First-principles data

When the (30-32) surface of Mg-In compound Mg2In (P-62m) is calculated with r2SCAN meta-GGA, the specific surface energy is 0.64 J/m².

We ran r²SCAN+rVV10 on the (111) surface of Li2AgSb (F-43m) and found that its specific surface energy is 0.64 J/m².

We ran r2SCAN meta-GGA on the (0001) surface of KTaO2 (P63/mmc) and found that its specific surface energy is 0.40 J/m².

We ran r²SCAN+rVV10 on the (1 1 1) surface of F3 N1 O1 (P2_1/c) and found that its specific surface energy is 0.10 J/m².